Calculated properties

LAK on r2SCAN geometries gives an O atom (neighbours Ga at 1.95 Å (which has 4 O), Ga at 2.00 Å (4 O), In at 2.07 Å (4 O), Zn at 2.11 Å (5 O); 2.44 Å from the defect) at an O vacancy (charge +2; the missing O was bonded to 2 In, 1 Ga and 1 Zn; nearest metals Zn at 2.0 Å, In at 2.4 Å, Ga at 2.6 Å, In at 2.8 Å and Zn at 3.2 Å) in InGaZnO4 quenched into the amorphous state at 3 K ps⁻¹ (remark: such values missed their lab check; a learned potential made the glass) a ¹⁷O QCC (C_Q) of -2.90 MHz and an EFG tensor asymmetry of 0.67.